Calculated properties

rev-vdW-DF2 run on Sn3As2P in C2/m (remark: doubtful: it includes the strain energy of another functional's geometry) finished: heat of formation = 0.0 eV atom⁻¹
r2SCAN+D3(BJ) run on GeAsSe in Pnna finished: heat of formation = -0.2 eV atom⁻¹
WC run on Mn₅S₄Se in Cm (remark: not the ground state; doubtful: it includes the strain energy of another functional's geometry) finished: heat of formation = -0.4 eV atom⁻¹
MS0 run on Mg₄STe₃ in Pmm2 finished: heat of formation = -1.1 eV atom⁻¹
WC run on Ba₅Sb₂OTe in P4/mmm (remark: doubtful: it includes the strain energy of another functional's geometry) finished: heat of formation = -1.6 eV atom⁻¹
DFT (PBEsol) run on HfSr₂S₄ in I4/mmm finished: heat of formation = -1.9 eV atom⁻¹
SevenNet-0 (machine-learned potential) run on CdPb₂SeS₂ in C2/c finished: heat of formation = -0.5 eV atom⁻¹
DFT (PBEsol) run on BiFrCl₆ in R3̄ finished: heat of formation = -1.0 eV atom⁻¹
r2SCAN+D3(BJ) run on MoNbS₄ in Amm2 finished: heat of formation = -1.2 eV atom⁻¹
DFT-LDA run on In₃AuSc₄ in P4/mmm (remark: doubtful: it includes the strain energy of another functional's geometry) finished: heat of formation = -0.6 eV atom⁻¹
SevenNet-l3i5 (machine-learned potential) run on GaCoHfMg in F4̄3m finished: heat of formation = -0.2 eV atom⁻¹
HSE06 hybrid DFT run on NbY₃N₄ in Cmmm finished: heat of formation = -1.6 eV atom⁻¹
DFT (PBEsol) run on In₃TeSeS in P3m1 finished: heat of formation = -0.4 eV atom⁻¹
DFT-LDA run on Ag₂CaSe₄ in I4₁/a finished: heat of formation = -0.5 eV atom⁻¹
r2SCAN+D3(BJ) run on MoWNbS₆ in Cm finished: heat of formation = -1.1 eV atom⁻¹
PET-OMAD-S (machine-learned potential) run on NaMg2InSe4 in I-42m finished: heat of formation = -1.0 eV atom⁻¹
rev-vdW-DF2 run on MgLaGa2 in P4/mmm finished: heat of formation = -0.4 eV atom⁻¹
PET-OMAD-S (machine-learned potential) run on HfPt2Cu in I4/mmm finished: heat of formation = -0.9 eV atom⁻¹
HSE06 hybrid DFT run on AlInPAs in R3m finished: heat of formation = -0.5 eV atom⁻¹
r2SCAN+D3(BJ)-ATM run on LuFrO₂ in P6₃/mmc finished: heat of formation = -2.8 eV atom⁻¹
MACE-MPA-0 (machine-learned potential) run on Cu₅Ag₂ in I4/mmm finished: heat of formation = 0.1 eV atom⁻¹
DFT (PBEsol) run on MgCdSeTe in I2₁2₁2₁ finished: heat of formation = -0.7 eV atom⁻¹
rVV10 run on AlB₄N₄P in R3m (remark: doubtful: it includes the strain energy of another functional's geometry) finished: heat of formation = -0.7 eV atom⁻¹
DFT (PBEsol) run on Al₃Cu₂PtIr₂ in Cmm2 finished: heat of formation = -0.5 eV atom⁻¹